Simulation summary

compound	symmetry	theory	result
NbSi4V	P2, No. 3	DFT (r2SCAN)	electrical resistivity of a square nanowire 8 nm wide at 300 K (r2SCAN, with any SOC correction) 40.6 uOhm cm; electron transport relaxation time τtr at 300 K (Drude model, r2SCAN, incl. any SOC correction) 13.9 fs; ρph(77 K) from Ziman's formula (r2SCAN, with any SOC correction) 3.04 uOhm cm; unscreened plasma frequency (r2SCAN, spin-orbit corrected where applicable) 2.87 eV; r2SCAN phonon-limited temperature coefficient of resistivity α at 300 K with any correction for spin-orbit coupling 0.420 % per K; maximum-to-minimum directional resistivity ratio 2.09
Al2GeMn3	C2/m, No. 12	DFT (r2SCAN)	K0 104 GPa